Computed values

| formula | symmetry | system | method | result |
|---|---|---|---|---|
| GaIn<sub>3</sub>NAs<sub>3</sub> | Pmm2 | - | GFN1-xTB (tight binding) | lowest optical phonon at the zone centre (negative if imaginary) -27.58 cm⁻¹ |
| Ag<sub>2</sub>Li | P-3m1 | - | r²SCAN | lowest optical phonon at the zone centre (negative if imaginary) 49.73 cm⁻¹ |
| MoWTaN<sub>3</sub> | R3 | under biaxial strain of +1.5% in the (0001) plane, other dimensions fixed | r²SCAN | lowest optical phonon at the zone centre (negative if imaginary) 137.1 cm⁻¹ |
| ordered HfSn<sub>0.5</sub>Si<sub>0.5</sub>O<sub>4</sub> | I-4m2 | - | MACE-MPA-0 (machine-learned potential) | lowest optical phonon at the zone centre (negative if imaginary) 57.13 cm⁻¹ |
| Ge<sub>2</sub>Si | Imm2 | 2 GPa | PET-MAD-S 1.6 (machine-learned potential) | lowest optical phonon at the zone centre (negative if imaginary) 89.39 cm⁻¹ |
| TiMo | Cmmm | +1.12% shear strain between [100] and [010] | PBEsol | lowest optical phonon at the zone centre (negative if imaginary) 175.1 cm⁻¹ |
| CdHg3SeTe3 | Pmm2 | - | RPBE | lowest optical phonon at the zone centre (negative if imaginary) 17.76 cm⁻¹ |
| SrPbO3 | Pm-3m | - | AM05 | lowest optical phonon at the zone centre (negative if imaginary) -120.8 cm⁻¹ |
| Hf<sub>2</sub>LaNaO<sub>6</sub> | P4/mmm | - | PBE | lowest optical phonon at the zone centre (negative if imaginary) -76.20 cm⁻¹ |
| nickel monosilicide | Pmmn | 4 GPa | PBEsol | lowest optical phonon at the zone centre (negative if imaginary) 196.8 cm⁻¹ |
| CrMo<sub>2</sub>N<sub>3</sub> | R-3 | - | MACE-MPA-0 (machine-learned potential) | lowest optical phonon at the zone centre (negative if imaginary) 99.02 cm⁻¹ |
| GeSi<sub>3</sub>C | R3m | - | MACE-MPA-0 (machine-learned potential) | lowest optical phonon at the zone centre (negative if imaginary) 57.73 cm⁻¹ |
| Sr4ICl7 | Pm | - | LDA | lowest optical phonon at the zone centre (negative if imaginary) 49.03 cm⁻¹; mean electronic relative permittivity 3.703; long-wavelength refractive index (mean over directions) 1.924 |
| rock salt tantalum carbide | Fm-3m | uniaxial strain ∥ [001]: +1.5% | PBE | lowest optical phonon at the zone centre (negative if imaginary) 501.1 cm⁻¹ |
| InAlSbAs | R3m | on the lattice of InGaSbAs | PET-MAD-S 1.6 (machine-learned potential) | lowest optical phonon at the zone centre (negative if imaginary) 50.72 cm⁻¹ |
| SiGe | Cm | - | PBE | lowest optical phonon at the zone centre (negative if imaginary) 88.70 cm⁻¹ |